crystal, system, functional, remark, oxygen K-edge XAS onset (0.25 Mb cross-section threshold) [eV], spectral centroid E_c of the oxygen K-edge absorption in the range 528 to 548 eV [eV], energy of the 1st of 3 peaks in the oxygen K-edge X-ray absorption spectrum [eV], O K-edge NEXAFS peak energy (2nd peak out of 3) [eV], O K-edge XAS peak energy E_peak (3rd of 3) [eV]
a-InGaZnO4 obtained at a quenching rate of 270 K ps⁻¹, "O atom (of a hydroxyl; neighbours In at 2.15 Å (which has 5 O), In at 2.18 Å (6 O), In at 2.43 Å (7 O); H at 0.978 Å; 0.98 Å from the defect) at interstitial H (charge +1; as a hydroxyl; nearest metals In at 2.6 Å, In at 2.7 Å, In at 2.8 Å, Ga at 2.8 Å and Zn at 2.9 Å), 1 eV broadening, energy scale calibrated to ZnO's measured peak", r2SCAN with half a core hole, such values missed their lab check; a learned potential made the glass; includes a lasting rearrangement of the glass, 533.41, 539.89, 535.0, 538.4, 541.4